Task: estimate the DFT (r2SCAN) result for Cs$_2$HgB$_9$Se$_9$ (P$\bar{1}$).
Answer: band centre from the valence band top (filled shells, Se 4p) -2.29 eV

Task: estimate the DFT (r2SCAN) result for LaCoGe$_3$ (I4mm).
Answer: resistivity times mean free path along worst axis 23.4 ×10⁻¹⁶ Ω m²